First-principles data

r2SCAN run on amorphous In-Zn-O with In:Zn = 1:3, O atom (bonded to 2 In and 2 Zn; 2.80 Å from the defect) at an O vacancy holding one H (charge -1; as H on metal; the missing O was bonded to 1 In and 3 Zn; nearest metals Zn at 1.5 Å, Zn at 2.0 Å, Zn at 2.1 Å, In at 2.1 Å and In at 3.5 Å) (remark: not checked against measurements; a learned potential made the glass; it may ionize in a larger cell; metals trap two of the electrons, and in HSE06 such forms are almost never as stable as charge +1; without the cell's charged background, about 0.2 eV higher per unit of positive charge; with the core hole its sign may differ) finished: initial-state O 1s core-level shift (CLS) from the mean O binding energy in the defect-free film = -0.37 eV, ΔE_B(O 1s, initial state) with respect to the same site in the defect-free cell = 0.24 eV
r2SCAN run on low-density a-InGaZnO4 (ρ = 4.75 g/cm³), O atom (neighbours Zn at 2.01 Å (which has 3 O), Ga at 2.03 Å (3 O), In at 2.16 Å (5 O), In at 2.40 Å (6 O); 2.63 Å from the defect) at an O vacancy holding one H (charge -1; as H on metal; the missing O was bonded to 2 Ga and 1 Zn; nearest metals Zn at 1.7 Å, Ga at 1.7 Å, Ga at 2.9 Å, Ga at 3.5 Å and In at 3.8 Å) (remark: not checked against measurements; a learned potential made the glass; metals trap two of the electrons, and in HSE06 such forms are almost never as stable as charge +1; without the cell's charged background, about 0.2 eV higher per unit of positive charge; with the core hole its sign may differ) finished: initial-state O 1s core-level shift (CLS) from the mean O binding energy in the defect-free film = 0.11 eV, ΔE_B(O 1s, initial state) with respect to the same site in the defect-free cell = 0.31 eV
r2SCAN run on amorphous multicomponent oxide with In, Ga and Zn cations in a mole ratio of 1:3:2, O atom (bonded to 2 Ga and 1 Zn; 3.65 Å from the defect) at interstitial H (charge +1; as a hydroxyl; nearest metals Zn at 2.5 Å, In at 2.5 Å, Ga at 2.5 Å, Zn at 2.6 Å and In at 2.7 Å) (remark: not checked against measurements; a learned potential made the glass; without the cell's charged background, about 0.2 eV higher per unit of positive charge; with the core hole its sign may differ) finished: initial-state O 1s core-level shift (CLS) from the mean O binding energy in the defect-free film = 0.60 eV, ΔE_B(O 1s, initial state) with respect to the same site in the defect-free cell = -0.05 eV
r2SCAN run on amorphous Ga-Zn-O with Ga:Zn = 1:5, O atom (bonded to 5 Zn; 3.43 Å from the defect) at interstitial H (charge -1; as H on metal; nearest metals Ga at 1.6 Å, Zn at 2.0 Å, Zn at 2.8 Å, Zn at 2.9 Å and Zn at 3.1 Å) (remark: not checked against measurements; a learned potential made the glass; usually not the lowest form at this charge; includes a lasting rearrangement of the glass; without the cell's charged background, about 0.2 eV higher per unit of positive charge; with the core hole its sign may differ) finished: initial-state O 1s core-level shift (CLS) from the mean O binding energy in the defect-free film = -0.47 eV, ΔE_B(O 1s, initial state) with respect to the same site in the defect-free cell = -0.11 eV
r2SCAN run on amorphous multicomponent oxide with In, Ga and Zn cations in a mole ratio of 2:1:3, O atom (bonded to 1 Ga and 3 Zn; 3.96 Å from the defect) at an O vacancy (charge +2; the missing O was bonded to 1 In and 2 Zn; nearest metals Zn at 2.2 Å, Zn at 2.3 Å, In at 2.4 Å, Zn at 3.1 Å and In at 3.1 Å) (remark: not checked against measurements; a learned potential made the glass; without the cell's charged background, about 0.2 eV higher per unit of positive charge; with the core hole its sign may differ) finished: initial-state O 1s core-level shift (CLS) from the mean O binding energy in the defect-free film = -0.02 eV, ΔE_B(O 1s, initial state) with respect to the same site in the defect-free cell = -0.07 eV
r2SCAN run on In2O3 in the amorphous phase, O atom (bonded to 4 In; 2.69 Å from the defect) at an O vacancy holding two H (charge 0; as two H on metals; the missing O was bonded to 4 In; nearest metals In at 1.8 Å, In at 2.4 Å, In at 2.5 Å, In at 3.1 Å and In at 3.7 Å) (remark: not checked against measurements; a learned potential made the glass; with the core hole its sign may differ) finished: initial-state O 1s core-level shift (CLS) from the mean O binding energy in the defect-free film = -0.15 eV, ΔE_B(O 1s, initial state) with respect to the same site in the defect-free cell = -0.01 eV
r2SCAN run on amorphous multicomponent oxide with In, Ga and Zn cations in a mole ratio of 4:2:3, O atom (neighbours Ga at 1.81 Å (which has 4 O), Ga at 1.85 Å (4 O), Zn at 2.13 Å (4 O), In at 2.35 Å (6 O); 3.1 Å from the defect) at an O vacancy (charge +2; the missing O was bonded to 1 In, 1 Ga and 2 Zn; nearest metals Zn at 2.3 Å, Zn at 2.3 Å, Ga at 2.9 Å, Ga at 3.2 Å and In at 3.7 Å) (remark: not checked against measurements; a learned potential made the glass; includes a lasting rearrangement of the glass; without the cell's charged background, about 0.2 eV higher per unit of positive charge; with the core hole its sign may differ) finished: initial-state O 1s core-level shift (CLS) from the mean O binding energy in the defect-free film = 1.02 eV, ΔE_B(O 1s, initial state) with respect to the same site in the defect-free cell = 0.60 eV
r2SCAN run on amorphous multicomponent oxide with In, Ga and Zn cations in a mole ratio of 1:2:1, O atom (bonded to 2 In, 1 Ga and 1 Zn; 3.89 Å from the defect) at interstitial H (charge +1; as a hydroxyl; nearest metals Ga at 2.4 Å, In at 2.6 Å, In at 2.7 Å, In at 2.9 Å and In at 3.0 Å) (remark: not checked against measurements; a learned potential made the glass; without the cell's charged background, about 0.2 eV higher per unit of positive charge; with the core hole its sign may differ) finished: initial-state O 1s core-level shift (CLS) from the mean O binding energy in the defect-free film = -0.27 eV, ΔE_B(O 1s, initial state) with respect to the same site in the defect-free cell = -0.01 eV
r2SCAN run on amorphous multicomponent oxide with In, Ga and Zn cations in a mole ratio of 5:1:3, O atom (bonded to 3 In and 1 Zn; 2.74 Å from the defect) at interstitial H (charge +1; as a hydroxyl; nearest metals Zn at 2.4 Å, In at 2.7 Å, Ga at 2.8 Å, In at 2.8 Å and Zn at 3.0 Å) (remark: not checked against measurements; a learned potential made the glass; without the cell's charged background, about 0.2 eV higher per unit of positive charge; with the core hole its sign may differ) finished: initial-state O 1s core-level shift (CLS) from the mean O binding energy in the defect-free film = 0.08 eV, ΔE_B(O 1s, initial state) with respect to the same site in the defect-free cell = 0.10 eV
r2SCAN run on amorphous In-Zn oxide (In:Zn = 1:2), O atom (bonded to 2 In and 2 Zn; 3.37 Å from the defect) at interstitial H (charge -1; as a hydroxyl; nearest metals Zn at 2.3 Å, Zn at 2.6 Å, Zn at 2.6 Å, Zn at 2.6 Å and Zn at 2.7 Å) (remark: not checked against measurements; a learned potential made the glass; it may ionize in a larger cell; metals trap two of the electrons, and in HSE06 such forms are almost never as stable as charge +1; without the cell's charged background, about 0.2 eV higher per unit of positive charge; with the core hole its sign may differ) finished: initial-state O 1s core-level shift (CLS) from the mean O binding energy in the defect-free film = -0.03 eV, ΔE_B(O 1s, initial state) with respect to the same site in the defect-free cell = -0.01 eV
r2SCAN run on amorphous multicomponent oxide with In, Ga and Zn cations in a mole ratio of 2:2:1, O atom (bonded to 1 In and 2 Ga; to 2 In and 2 Ga without the defect; 3.44 Å from the defect) at interstitial H (charge -1; as a hydroxyl; nearest metals Ga at 2.3 Å, In at 2.7 Å, Ga at 2.9 Å, In at 2.9 Å and Ga at 2.9 Å) (remark: not checked against measurements; a learned potential made the glass; metals trap two of the electrons, and in HSE06 such forms are almost never as stable as charge +1; without the cell's charged background, about 0.2 eV higher per unit of positive charge; with the core hole its sign may differ) finished: initial-state O 1s core-level shift (CLS) from the mean O binding energy in the defect-free film = -0.20 eV, ΔE_B(O 1s, initial state) with respect to the same site in the defect-free cell = -0.49 eV
r2SCAN run on amorphous multicomponent oxide with In, Ga and Zn cations in a mole ratio of 1:1:2, O atom (bonded to 2 In, 1 Ga and 1 Zn; 3.52 Å from the defect) at an O vacancy holding one H (charge -1; as H on metal; the missing O was bonded to 2 In and 2 Zn; nearest metals Zn at 1.6 Å, In at 1.9 Å, Zn at 2.3 Å, In at 2.8 Å and Zn at 3.5 Å) (remark: not checked against measurements; a learned potential made the glass; metals trap two of the electrons, and in HSE06 such forms are almost never as stable as charge +1; without the cell's charged background, about 0.2 eV higher per unit of positive charge; with the core hole its sign may differ) finished: initial-state O 1s core-level shift (CLS) from the mean O binding energy in the defect-free film = 0.23 eV, ΔE_B(O 1s, initial state) with respect to the same site in the defect-free cell = 0.04 eV
r2SCAN run on amorphous In-Ga-Zn oxide (In:Ga:Zn = 2:1:2), O atom (bonded to 2 In, 1 Ga and 1 Zn; 3.16 Å from the defect) at an O vacancy (charge 0; the missing O was bonded to 1 In and 3 Zn; nearest metals Zn at 1.5 Å, Zn at 1.6 Å, In at 2.0 Å, Zn at 3.1 Å and Ga at 3.6 Å) (remark: not checked against measurements; a learned potential made the glass; with the core hole its sign may differ) finished: initial-state O 1s core-level shift (CLS) from the mean O binding energy in the defect-free film = 0.34 eV, ΔE_B(O 1s, initial state) with respect to the same site in the defect-free cell = -0.08 eV
r2SCAN run on amorphous In-Ga-O with In:Ga = 3:1, O atom (neighbours Ga at 1.86 Å (which has 4 O), In at 2.07 Å (5 O), In at 2.08 Å (5 O); 3.33 Å from the defect) at an O vacancy holding one H (charge +1; as H on metal; the missing O was bonded to 3 In and 1 Ga; nearest metals In at 2.1 Å, In at 2.4 Å, In at 2.5 Å, Ga at 3.2 Å and Ga at 3.4 Å) (remark: not checked against measurements; a learned potential made the glass; includes a lasting rearrangement of the glass; without the cell's charged background, about 0.2 eV higher per unit of positive charge; with the core hole its sign may differ) finished: initial-state O 1s core-level shift (CLS) from the mean O binding energy in the defect-free film = 0.23 eV, ΔE_B(O 1s, initial state) with respect to the same site in the defect-free cell = -0.40 eV
r2SCAN run on amorphous multicomponent oxide with In, Ga and Zn cations in a mole ratio of 3:1:2, O atom (of a hydroxyl; neighbours In at 2.14 Å (which has 6 O), In at 2.31 Å (6 O), In at 2.46 Å (6 O); H at 0.977 Å; 0.98 Å from the defect) at interstitial H (charge +1; as a hydroxyl; nearest metals In at 2.6 Å, In at 2.7 Å, In at 2.8 Å, Ga at 2.8 Å and In at 2.9 Å) (remark: not checked against measurements; a learned potential made the glass; without the cell's charged background, about 0.2 eV higher per unit of positive charge; with the core hole its sign may differ) finished: initial-state O 1s core-level shift (CLS) from the mean O binding energy in the defect-free film = 0.80 eV, ΔE_B(O 1s, initial state) with respect to the same site in the defect-free cell = 1.51 eV
r2SCAN run on amorphous multicomponent oxide with In, Ga and Zn cations in a mole ratio of 10:1:1, O atom (bonded to 4 In; 3.75 Å from the defect) at an O vacancy (charge 0; the missing O was bonded to 2 In and 1 Ga; nearest metals In at 1.7 Å, In at 1.8 Å, Ga at 2.2 Å, In at 3.6 Å and Zn at 3.8 Å) (remark: not checked against measurements; a learned potential made the glass; it may ionize in a larger cell; with the core hole its sign may differ) finished: initial-state O 1s core-level shift (CLS) from the mean O binding energy in the defect-free film = -0.49 eV, ΔE_B(O 1s, initial state) with respect to the same site in the defect-free cell = 0.02 eV